First-principles data

| crystal | space group | system | theory | remark | surface energy per unit area [J/m2] |
|---|---|---|---|---|---|
| RhAuIn4(101) | No. 123 | 3.7 Å thin film | BEEF-vdW | doubtful: it includes the strain energy of another functional's geometry | 0.60 |
| Ba3Au4Cu2(110) | No. 12 | 8.5 Å thin film | r2SCAN meta-GGA | - | 0.72 |
| Co5Pt2(001) | No. 12 | 11.4 Å thin film | MACE-MPA-0 (machine-learned potential) | - | 2.18 |
| SrCaAg2As2(11-20) | No. 164 | 6.7 Å thin film | r²SCAN+rVV10 | - | 1.09 |
| W7Ag(010) | No. 65 | 6.6 Å thin film | vdW-DF3-opt1 | doubtful: it includes the strain energy of another functional's geometry | 3.17 |
| Y6BSe3S2(010) | No. 12 | 17.6 Å thin film | r2SCAN meta-GGA | - | 0.97 |
| Pd5Se(010) | No. 12 | 8.7 Å thin film | r²SCAN+D3(BJ) | - | 1.53 |
| LaSc2Rh9(100) | No. 12 | 12.6 Å thin film | rVV10 | doubtful: it includes the strain energy of another functional's geometry | 2.00 |
| CaMg2Cu4(101) | No. 140 | 11.1 Å thin film | DFT (PBEsol) | - | 1.11 |
| KNaCu2Te2 | P-3m1 | (11-20) surface, 4.4 Å film | r2SCAN meta-GGA | - | 0.41 |
| HfZrSn(100) | No. 129 | 6.1 Å thin film | DFT (PBEsol) | - | 1.97 |
| MgSc2Zn(110) | No. 123 | 9.4 Å thin film | PET-OMAD-S (machine-learned potential) | - | 1.16 |
| Pt4PdZn5(110) | No. 123 | 6.0 Å thin film | DFT (PBEsol) | - | 1.79 |
| Sc4Co2Cu(0001) | No. 166 | 21.1 Å thin film | r²SCAN+rVV10 | - | 1.28 |
| LaIr2GeP(100) | No. 129 | 6.2 Å thin film | HISS+SOC | doubtful: it includes the strain energy of another functional's geometry | 1.37 |
| BaGa(100) | No. 139 | 7.3 Å thin film | DFT (PBEsol) | - | 0.65 |
| ZrTaC(110) | No. 12 | 9.1 Å thin film | AM05 | doubtful: it includes the strain energy of another functional's geometry | 2.97 |
| Al2SbBi(110) | No. 122 | 4.4 Å thin film | vdW-DF2 | doubtful: it includes the strain energy of another functional's geometry | 0.39 |
| Cd4HgSe2Te3(010) | No. 160 | 9.0 Å thin film | SG4 | doubtful: it includes the strain energy of another functional's geometry | 0.20 |
| CaNi2O5(100) | No. 59 | 8.9 Å thin film | r²SCAN+rVV10 | doubtful: it includes the strain energy of another functional's geometry | 0.96 |
| Fe3Co2Ni(11-20) | No. 156 | 7.3 Å thin film | DFT (PBEsol) | not the ground state | 2.79 |
| Au6Ag5Cu(001) | No. 71 | 12.1 Å thin film | HSE06 hybrid DFT | doubtful: it includes the strain energy of another functional's geometry | 0.90 |
| cubic Cs2NaAlF6(110) | No. 225 | 12.1 Å thin film | PET-MAD-S 1.6 (machine-learned potential) | - | 0.44 |
| BeAg2SnS4(100) | No. 82 | 5.6 Å thin film | r2SCAN meta-GGA | - | 0.64 |